First-principles data

[ωB97M-V//PBE0-D3(BJ)] gas-phase reaction Al(dmap)3 + H2O → Al(OH)(dmap)2 + Hdmap, dmap: 1-dimethylamino-2-propoxo (remark: not checked against measurements): reaction enthalpy change, ΔH_rxn (298 K) = -1.3 kJ/mol, free energy change ΔG for the reaction at 298 K, 1 bar = -17 kJ/mol, free energy change ΔG for the reaction at 500 K, 1 bar = -29 kJ/mol, free energy change ΔG for the reaction at 700 K, 1 bar = -42 kJ/mol
[LDA] RP-phase Ba₂TiO₄, (001) film at +2% biaxial strain, space group Cmcm (remark: not checked against measurements): calculated energy gap = 2.09 eV
[transition-state theory on RPBE] Co/Co(0001), single adatom at a B-type step (remark: the same calculation in r2SCAN+rVV10 missed its lab check on barriers; only a scale, as the barrier is under 3 kT): per-path rate constant for adatom hopping on the terrace at 250 °C = 2.4e+11 s⁻¹, per-path rate constant for adatom hopping on the terrace at 400 °C = 4.1e+11 s⁻¹
[LAK on r2SCAN geometries] amorphous oxide of Ga and Zn in the atomic ratio 1:1, O vacancy holding one H (charge 0; as H on metal; the missing O was bonded to 1 Ga and 3 Zn; nearest metals Zn at 2.0 Å, Zn at 2.0 Å, Ga at 2.0 Å, Zn at 2.1 Å and Zn at 3.6 Å) (remark: not checked against measurements; a learned potential made the glass; this form is never the stable one in HSE06): In, Ga and H hyperfine-induced ESR width (SD of the full spectrum about its centre) = 80.1 mT, RMS field spread σ_B of the whole In, Ga and H EPR hyperfine pattern about its center of gravity (largest single-nucleus contribution excluded) = 4.7 mT, fractional spin participation ratio in a supercell of approximately 160 atoms = 0.043
[r2SCAN ΔSCF] amorphous In-Ga-Zn oxide (In:Ga:Zn = 10:1:1), O atom (of a hydroxyl; neighbours In at 2.08 Å (which has 5 O), In at 2.12 Å (5 O); H at 1.008 Å; 1.01 Å from the defect) at interstitial H (charge -1; as a hydroxyl; nearest metals In at 2.6 Å, In at 2.6 Å, In at 2.8 Å, In at 2.9 Å and In at 3.0 Å) (remark: a learned potential made the glass; it may ionize in a larger cell; metals trap two of the electrons, and in HSE06 such forms are almost never as stable as charge +1; includes a lasting rearrangement of the glass; without the cell's charged background, about 0.2 eV higher per unit of positive charge): oxygen 1s core-level binding energy minus its mean value in the film without defects = 1.03 eV
[r2SCAN] vacant O site near the boundary between non-crystalline SiO₂ and non-crystalline InGaZnO₄ (model 2), 1.8 Å into the a-SiO₂ from interface 2 (remark: one site in one model; one charge is only metastable; the same calculation in HSE06 missed its lab check): E_t − E_v (+2/+1), a-InGaZnO₄ = 2.45 eV, E_t − E_v (+2/0), a-InGaZnO₄ = 1.96 eV
[DD-PBE0 on HSE06 geometries] 4H-SiC (P6₃mc, #186), In incorporated on the Si sublattice, 4H polytype, charge 0, spin 1/2, on the hexagonal site of Si, about C1 symmetry, nucleus: Si with 4 C at 1.86 to 1.90 Å, 1.86 Å from the atom with the most spin: Voronoi spin population of the atom = 0.010 electrons
[r2SCAN+rVV10] β-Si3N4(0001) with 6.0 NH2 and 6.0 NH per nm², reaction N-HfCl3* + NH3 + NH3 → N-HfCl2(NH2)* + NH3·HCl (co-reactant's ligand exchange; following N-H* + HfCl4 → N-HfCl3* + HCl; the grafted Hf is bonded to one N and three NH2 of the surface), 1.50 nm² cell: zero-point vibrational contribution to the activation energy out of the adsorbed precursor state = 0.08 eV, difference in zero-point energy between the transition state and the separated reactants = 0.22 eV, zero-point correction to the co-adsorption energy of both molecules before reaction = 0.14 eV
[r2SCAN+rVV10 on rev-vdW-DF2 geometries] pristine (001) facet of monoclinic-phase WO₃, ordered monolayer of the carboxylic acid C11H5F17O2 (R-COOH → RCOO* + H*, R = 1H,1H,2H,2H-perfluorodecyl, H* on a surface anion) (remark: this kind of calculation missed its lab check; at one density or more, protons moved, so the layer isn't quite the equation's product): energetically most favourable coverage on a per-molecule basis, of 1.84 and 3.69 = 3.69 molecules/nm²
[PBEsol] hydroxylated tetragonal SrTiO3(001), SrO-ended, with 3.3 OH that bridge two Sr and 3.3 lattice OH per nm², band of the O-H stretch of hydrogen-bonded OH bonded to two Sr and Ti (4 modes per cell), 1.2 nm² cell (remark: the real surface's full reconstruction is left out): average bond length for the stretching mode = 1.040 angstrom
[RPBE] Al (Fm-3m), Ir on Al's site (remark: the same calculation in PBEsol missed its lab check): relaxation volume = -10.4 Å^3, rate of change of formation energy with (111) in-plane biaxial tensile strain = 53 meV/%, ∂E_form/∂ε for [100] uniaxial loading with free lateral relaxation, tensile strain positive = 14 meV/%
[PBEsol] Mg-substituted ZnO in the layered hexagonal phase, kept flat, with Mg at 16.7% cation-site occupancy, epitaxial constraint: wurtzite-phase (0001), biaxial strain -1%, single quasirandom configuration, Zn₄₀Mg₈O₄₈ (remark: not checked against measurements): a lattice parameter = 3.204 angstrom, lattice constant c = 4.970 angstrom